Y5AlN6 in Cmmm, on the lattice of Sc5AlN6 | HSE06 | lowest zone-center optical phonon frequency (negative if imaginary): -274.4 1/cm
trigonal Fe3LaSr2O9 in P-3m1 | SOGGA | heat of formation: -2.2 eV per atom
orthorhombic InSc4N5 in Immm | optB88-vdW | calculated bandgap: 0.6 eV
trigonal Zn3Cd3S2Se4 in P3m1, under uniaxial strain of -0.8% in the [1-100] direction | HSE06 | lowest zone-center optical phonon frequency (negative if imaginary): 25.81 1/cm
GeSi3 in I-42d | MACE-MPA-0 (machine-learned potential) | lowest zone-center optical phonon frequency (negative if imaginary): 123.9 1/cm
monoclinic WMoZn2S8 in P2 | rVV10 | heat of formation: -0.5 eV per atom
tetragonal HgTi8 in I4/mmm | r²SCAN | calculated bandgap: 0.0 eV
Ba3Au2Hg2As4 in P-3m1 | MACE-MPA-0 (machine-learned potential) | lowest zone-center optical phonon frequency (negative if imaginary): 25.86 1/cm
tetragonal GaIrV in I4mm | HSE06 | calculated bandgap: 0.0 eV
trigonal V2TaSiC4 in P3m1 | mBEEF | cell volume per atom: 12 Å^3/atom
cubic Al4Sb3P in P-43m | optB88-vdW | calculated bandgap: 0.8 eV
monoclinic Ga2InNSb2 in Cm | HSE06 | calculated bandgap: 0.0 eV